CuHfKS<sub>2</sub>Se (Cmcm) was studied in DFT-r2SCAN, where its hull distance equals 14 meV atom⁻¹, its atomization energy per atom equals 4.66 eV/atom, its ρ equals 5.18 g/cm³ and its formation energy per atom including spin-orbit coupling equals -1.403 eV/atom.

Within r2SCAN+rVV10, the 237Np Mössbauer parameters of AcK<sub>3</sub>Np<sub>2</sub>Se<sub>6</sub> (C2/m) is found to have a Np isomer shift relative to NpAl<sub>2</sub> of 24 mm/s.